crystal  space group  theory  bulk modulus [GPa]
tetragonal Na8Li(CN2)3(N3)3  P4/mmm, no. 123  DFT-r2SCAN  37
cubic V3W  Fm-3m, no. 225  DFT-r2SCAN  192
rhombohedral ScTi3Mo2C6  R-3m, no. 166  DFT-r2SCAN  276
triclinic MnTiGeO5  P-1, no. 2  r2SCAN+U  136